Computed values

monoclinic HfO2 in P21/c, N on O's site next to Zr on Hf's site, charge 0, spin 1/2, on the O site with 3 Hf at a mean 2.08 Å, about C1 symmetry, nucleus: N with 2 Hf at 2.10 to 2.11 Å and 1 Zr at 2.19 Å, part of the defect and with the most spin; HSE06 hybrid DFT (remark: this charge is never the stable one); ¹⁴N principal hyperfine coupling constant (smallest in magnitude) -19.7 MHz; intermediate-magnitude principal value of the ¹⁴N hyperfine tensor -20.6 MHz; largest-magnitude principal component of the nitrogen-14 hyperfine interaction 88.3 MHz; part of the ¹⁴N hyperfine constant a$_{iso}$ due to core-electron spin polarization -36.4 MHz
α-Al2O3 in R-3c, C on O's site next to Ga on Al's site, charge +3, spin 1/2, about C1 symmetry, nucleus: Al with 5 O at 1.76 to 2.08 Å and 1 C at 2.16 Å, 2.16 Å from the atom with the most spin; HSE06 hybrid DFT (remark: the isotropic part lacks core polarization); smallest-magnitude principal value of the ²⁷Al hyperfine tensor 24.2 MHz; principal ²⁷Al hyperfine coupling of second-largest magnitude 24.8 MHz; largest-magnitude principal value of the ²⁷Al hyperfine tensor 40.0 MHz
a-SiO$_{2}$ with 4.1 F atoms/nm², etch step (*O)SiF3 + *Si-F → *O-*Si + SiF4(g) (SiF4 leaving, with a neighbour's F; once the site has reacted with 2 HF), surface Si with pre-reaction bonds to F of 1.56, 1.57 and 1.57 Å and to O of 1.60 Å, of which the 1.60 Å one breaks, lateral cell area 1.45 nm²; transition-state theory on RPBE//r²SCAN+rVV10 (remark: r2SCAN+rVV10 missed its lab check on barriers; one patch of a glass that a learned potential made; one site of one small amorphous model; the surface is metastable, as it has a lower form); log10(k/s⁻¹) for barrier crossing at 25 °C -44.9; log10(k/s⁻¹) for barrier crossing at 250 °C -20.8; log10(k/s⁻¹) for barrier crossing at 600 °C -8.0
Cl/Si(111) (1 ML, one Cl on each top Si), F atom (bonded to Si of the surface; F-surface Si 1.57 Å; one of 2 alike) of reacted ClF3 (split into Cl (on Si), 2 × F (on Si) and Cl2FSi (with Cl2Si from the slab, with no bond to the surface)), coverage 0.87 × 10¹⁴ cm⁻²; HSE06 ΔSCF on r²SCAN+rVV10 geometries (remark: not checked against measurements; other products may be lower); core-level F 1s binding-energy shift relative to F bonded to Cl in gaseous ClF$_{3}$, a mean over 3 such atoms -0.51 eV